Simulation summary

ordered AlP0.5As0.5 (110) [I-42d, No. 122], 3.9-Å-thick slab / r2SCAN+D3(BJ)-ATM / electron affinity 3.63 eV
LaRuSi2 [P21/m], (010) surface, 10.2 Å film / DFT (r2SCAN) / surface energy 1.47 J/m2
ordered Hf0.5Ti0.5VO4 [Pm, No. 6] / hybrid DFT (HSE06) / calculated band gap 2.21 eV
HfSTe [P2/m, No. 10], freestanding sheet, 1-layer-thick film / HSE12 / calculated band gap 0.18 eV
Co4Pt5 [I4/mmm, No. 139], iron dopant on a platinum site (next to 8 Co and 4 Pt), sublattice concentration 1/15 / DFT-PBEsol / substitution energy -0.28 eV
CuPSe [Pnma, No. 62] / DFT-PBEsol / bulk modulus 81 GPa
Pt8ZrSn7 [P-6m2, No. 187], two widely spaced dopants / HSE03 / density of states within about 0.4 eV of the Fermi level 0.370 states/eV per atom
CdZn3S3Te [P3m1], In substituting for Cd (next to 1 S and 3 Te), 1 in 6 / TM (remark: doubtful: it includes the strain energy of another functional's geometry) / substitution energy 0.80 eV